{"formula": "Co6RhRu", "sg": "Pmm2, orthorhombic", "case": "biaxially strained by +2% in the (001) plane", "xc": "WC", "density of electronic states g(E) within roughly 0.2 eV on either side of the Fermi level [states/eV per atom]": 1.158, "spin polarization around the Fermi energy [%]": -14.16, "highest spin moment of any atom [μB]": 1.657}